## interstitial hydrogen close to the interface of nitridated SiO2 on the polar faces of 4H-SiC, in a-SiO2 at a distance of 0.3 Å from interface 2, where the 4H-SiC (000-1) C face meets nitrided SiO2, attached to 1 N when q = +1 and 1 C when q = -1
HSE06 results
remark: one site in one model; a metastable level; includes a wider rearrangement of the stack; its rebonding leaves an atom further out short of a bond; this method missed its lab check
E_t − E_v (+1/0), 4H-SiC: 1.68 eV
ε(+1/0) relative to the conduction band minimum of 4H-SiC, measured downward: 1.45 eV
ε(+1/0) − E_VBM, a-SiO2: 3.95 eV
(+1/0) charge transition level below the CBM of amorphous SiO2: 3.52 eV
E_t − E_v (0/-1), 4H-SiC: 1.50 eV
ε(0/-1) relative to the conduction band minimum of 4H-SiC, measured downward: 1.64 eV